DFT results

Sc₄As₃Te (#65) / LAK / N(E) within ~0.2 eV of EF: 0.269 states/eV per atom
AgPt2Si (C2/m), on the lattice of RhPt2Si / HSE / N(E) within ~0.2 eV of EF: 0.196 states/eV per atom
Zr4InGa (C2/m) / optB88-vdW / N(E) within ~0.2 eV of EF: 0.773 states/eV per atom
SrYAl4 (F-43m), -0.5% biaxial strain in the (110) plane / HSE12s+SOC / N(E) within ~0.2 eV of EF: 0.477 states/eV per atom / E(ε) − E(0): 0.549 meV/atom / mean in-plane stress (negative in compression): -0.787 GPa
ScRu₃C (#221) / optB86b-vdW / N(E) within ~0.2 eV of EF: 0.719 states/eV per atom
ordered Mo₁.₅W₀.₅N (#25), under uniaxial strain of +2% in the [001] direction, other dimensions fixed / MN15-L / N(E) within ~0.2 eV of EF: 0.365 states/eV per atom
ordered Zr₀.₅Ti₁.₅NS (#156) / r2SCAN-L / N(E) within ~0.2 eV of EF: 0.452 states/eV per atom
CrCoNi₂ (#123), fixed CrCoPt₂ cell / HISS (remark: doubtful: it relaxed to a cell whose proportions differ from the given one's by over 8%) / N(E) within ~0.2 eV of EF: 0.243 states/eV per atom / spin polarization near EF: -29.89 % / largest local spin magnetic moment μ_spin: 4.048 μ_B
rhombohedral bismuth, (112̄0) biaxial strain, ε = +0.8% / r2SCAN+D4 / N(E) within ~0.2 eV of EF: 0.080 states/eV per atom
PtAu (#166) / GGA-PBEsol / N(E) within ~0.2 eV of EF: 0.602 states/eV per atom / average vF: 6.409 10⁵ m/s / GH: 55.67 GPa / Young's modulus E in the Hill approximation: 154.6 GPa / stiffness matrix element C11: 339.7 GPa / stiffness matrix element C12: 182.6 GPa
ZrTa7 (P4/mmm) / HISS / N(E) within ~0.2 eV of EF: 1.133 states/eV per atom
Ru₂CuNi (#99) / SCAN / N(E) within ~0.2 eV of EF: 1.028 states/eV per atom / average vF: 3.618 10⁵ m/s
Ti₃S₄Te₂ (#164) / r2SCAN+rVV10 / N(E) within ~0.2 eV of EF: 0.354 states/eV per atom / GH: 23.40 GPa / Young's modulus E in the Hill approximation: 57.73 GPa / stiffness matrix element C11: 115.5 GPa / stiffness matrix element C12: 28.40 GPa / stiffness matrix element C13: 11.10 GPa
infinite-layer CaFeO₂ (#123) / WC / N(E) within ~0.2 eV of EF: 0.464 states/eV per atom / average vF: 3.565 10⁵ m/s / spin polarization near EF: -61.65 % / largest local spin magnetic moment μ_spin: 2.722 μ_B
TaRh₂B₄ (#71), uniaxial [001] strain of +0.75% / HISS / N(E) within ~0.2 eV of EF: 0.165 states/eV per atom / E(ε) − E(0): 0.837 meV/atom / axial stress under uniaxial loading (tensile positive): 3.902 GPa
MgLaCu2Zn2 (P-3m1) / r²SCAN / N(E) within ~0.2 eV of EF: 0.666 states/eV per atom
LaNiZn4 (P-6m2) / HSE / N(E) within ~0.2 eV of EF: 0.466 states/eV per atom
YScP₂ (#166) / SCAN+rVV10 / N(E) within ~0.2 eV of EF: 0.098 states/eV per atom
zirconium ditelluride (#166), uniaxial [112̄0] strain of +2.4% / r2SCAN+rVV10 / N(E) within ~0.2 eV of EF: 0.190 states/eV per atom / average vF: 4.130 10⁵ m/s
HfNbSnC (#164) / HISS / N(E) within ~0.2 eV of EF: 0.251 states/eV per atom
Zr₄C₃N (#123) / GGA-PBEsol / N(E) within ~0.2 eV of EF: 0.214 states/eV per atom / GH: 180.4 GPa / Young's modulus E in the Hill approximation: 434.7 GPa / stiffness matrix element C12: 148.2 GPa / stiffness matrix element C13: 112.8 GPa / stiffness matrix element C44: 168.8 GPa
Hf2GaSb3 (P-4m2), at 6 GPa / WC / N(E) within ~0.2 eV of EF: 0.343 states/eV per atom
Mn₃Pb (#194) / r²SCAN / N(E) within ~0.2 eV of EF: 0.696 states/eV per atom / spin polarization near EF: -55.35 % / largest local spin magnetic moment μ_spin: 4.051 μ_B
Nb₂Cr₃Mo (#166), (0001) biaxial strain, ε = -0.5% / LDA / N(E) within ~0.2 eV of EF: 1.227 states/eV per atom
Y₂RuSi (#123), fixed Y₂RuAl cell / OFR2 / N(E) within ~0.2 eV of EF: 0.480 states/eV per atom / average vF: 5.490 10⁵ m/s
MoAlB₄ (#191), uniaxial [11̄00] strain of -0.8% / HSE / N(E) within ~0.2 eV of EF: 0.279 states/eV per atom / E(ε) − E(0): 0.915 meV/atom / axial stress under uniaxial loading (tensile positive): -4.237 GPa
Si₃C₂ (#8), (001) biaxial strain, ε = -1.6% / LDA / N(E) within ~0.2 eV of EF: 0.143 states/eV per atom
ScCoZn (#74) / MGGAC / N(E) within ~0.2 eV of EF: 0.592 states/eV per atom
NbCrN (P4/nmm) / WC / N(E) within ~0.2 eV of EF: 0.379 states/eV per atom
TiGa (Amm2) / HSE / N(E) within ~0.2 eV of EF: 0.528 states/eV per atom / structural energy difference relative to the P4/mmm form: 89.34 meV/atom
ordered Hf₁.₅Zr₀.₅CS (#156) / LAK / N(E) within ~0.2 eV of EF: 0.183 states/eV per atom
Sc₂CoAg (#123) / HSE12s / N(E) within ~0.2 eV of EF: 0.450 states/eV per atom / spin polarization near EF: 29.81 % / GH: 46.96 GPa / Young's modulus E in the Hill approximation: 118.3 GPa / stiffness matrix element C11: 142.7 GPa / stiffness matrix element C12: 54.80 GPa